Calculated properties

1. Heusler ZrNi2Al: optB88-vdW average DOS within approximately ±0.2 eV of the Fermi level 0.811 states/eV per atom, average electron speed at the Fermi level 3.404 10⁵ m/s
2. Sc2InSb [R-3m]: r2SCAN average DOS within approximately ±0.2 eV of the Fermi level 0.422 states/eV per atom, average electron speed at the Fermi level 5.539 10⁵ m/s